Computed values

a mean-field microkinetic model on optB88-vdW//rev-vdW-DF2 (worse than guessing on published processes) predicts that thermal-mode ALD Mo on Mo(110) (precursor: Mo(CO)6, co-reactant: CH3CH2OH) (doses: 10 Pa for 2 s then 100 Pa for 10 s, with 5 s purges) (remark: this model missed its lab check; the model has no sink for the precursor's carbon, so any that stays limits growth; saturation is unsure, as dense layers rebuild the surface; no growth of Mo, with solid C favoured; that may be false, as this functional puts deposition too far uphill; the precursor alone deposits more if its residues can form a compound; a gap in growth may be false, as a full layer can jam in the model) has a net Mo growth per cycle (300 °C) of 0.011 atoms/nm².
a mean-field microkinetic model on RPBE//rev-vdW-DF2 (worse than guessing on published processes) predicts that Mo$_3$Si-on-Mo$_3$Si(110) thermal ALD (Si-terminated starting surface, MoF$_5$ pulse then SiH$_4$ pulse) (doses: 10 Pa for 2 s then 100 Pa for 10 s, with 5 s purges) (remark: this model missed its lab check; growth from the precursor alone may be false; some by-products' volatility is assumed; saturation is unsure, as dense layers rebuild the surface; no growth of Mo3Si; that may be false, as this functional puts deposition too far uphill) has a net Mo growth per cycle (100 °C) of 0.14 atoms/nm² and a net Si growth per cycle (100 °C) of 0.28 atoms/nm².
a mean-field microkinetic model on RPBE//rev-vdW-DF2 (worse than guessing on published processes) gives thermal ALD of MoSi$_2$ on the Si-terminated (112) face of MoSi$_2$ in its tetragonal structure (MoI$_4$ pulse, then Si$_2$Cl$_6$ pulse, then H$_2$ pulse) (doses: 10 Pa for 2 s then 100 Pa for 10 s then 100 Pa for 10 s, with 5 s purges) (remark: this model missed its lab check; growth from the precursor alone may be false; unlimited, CVD-like growth from an endless supply of gas, off the film's composition; not yet steady) a net Mo growth per cycle (300 °C) of 0.33 atoms/nm² and a net Si growth per cycle (300 °C) of 0.00 atoms/nm².